r2SCAN meta-GGA gives Pt2GeSi (space group P21/m) a crystal density of 12.92 g/cm³, a signed distance to the hull of all other phases (positive above) of 9 meV atom⁻¹, a cohesive energy of 5.56 eV atom⁻¹ and an electronic density of states at the Fermi level N(EF) of 0.23 per eV per atom.
r2SCAN meta-GGA predicts that monoclinic Hf₂₆N₃₅ (space group C2/m) has a crystal density of 10.61 g/cm³, a signed distance to the hull of all other phases (positive above) of 27 meV atom⁻¹, a cohesive energy of 7.30 eV atom⁻¹ and an electronic density of states at the Fermi level N(EF) of 0.11 per eV per atom.
r2SCAN meta-GGA gives orthorhombic Ac₄Be₃O₉ (space group Amm2) a crystal density of 7.11 g/cm³ and a cohesive energy of 6.47 eV atom⁻¹.
r2SCAN meta-GGA predicts that hexagonal AsLiSr (space group P6₃/mmc) has a crystal density of 3.95 g/cm³, a signed distance to the hull of all other phases (positive above) of -65 meV atom⁻¹ and a cohesive energy of 3.29 eV atom⁻¹.
r2SCAN+rVV10 gives MgCd2TeSe2 (space group Cmc21) a crystal density of 4.98 g/cm³, a signed distance to the hull of all other phases (positive above) of 49 meV atom⁻¹ and a cohesive energy of 2.91 eV atom⁻¹.
GGA-PBEsol predicts that ScGe2 (space group Cmcm) has a crystal density of 5.92 g/cm³, a signed distance to the hull of all other phases (positive above) of -35 meV atom⁻¹ and an electronic density of states at the Fermi level N(EF) of 0.37 per eV per atom.
r2SCAN meta-GGA gives hexagonal BMg₃Pt₅ (space group P6₃/mcm) a crystal density of 13.05 g/cm³, a signed distance to the hull of all other phases (positive above) of 231 meV atom⁻¹, a cohesive energy of 4.94 eV atom⁻¹ and an electronic density of states at the Fermi level N(EF) of 0.29 per eV per atom.
r2SCAN meta-GGA gives ZnP2O6 (space group Cc) a crystal density of 3.11 g/cm³, a signed distance to the hull of all other phases (positive above) of 15 meV atom⁻¹ and a cohesive energy of 5.01 eV atom⁻¹. In the lab, ZnP2O6 (amorphous) shows a density of 2.88 g/cm³ (melt-quenched glass).